At the r2SCAN meta-GGA level, GaInPAs in P3m1 shows a formation energy of -0.41 eV/atom. At the AM05 level, BaCu2Ga intermetallic in R-3m shows a formation energy of -0.18 eV/atom. According to r2SCAN+rVV10, IrNiSi (iridium nickel silicide) in P4_2/mmc has a formation energy of -0.52 eV/atom. At the rMS-RPBEl level, MnReRh4Al6 intermetallic in I4/mmm shows a formation energy of -0.85 eV/atom. At the WC level, Sc2InAlN4 (scandium indium aluminum nitride) in P4mm (remark: doubtful: it includes the strain energy of another functional's geometry) shows a formation energy of -1.21 eV/atom. At the r2SCAN+SOC level, MgHfAg4 intermetallic in Cmmm shows a formation energy of -0.08 eV/atom. According to rev-vdW-DF2, LaLu3Ag4O4 (lanthanum lutetium silver oxide) in I4mm (remark: doubtful: it includes the strain energy of another functional's geometry) has a formation energy of -2.10 eV/atom. At the SevenNet-l3i5 (machine-learned potential) level, HfZr2PbO8 (hafnium zirconium lead oxide) in I-42m shows a formation energy of -2.71 eV/atom.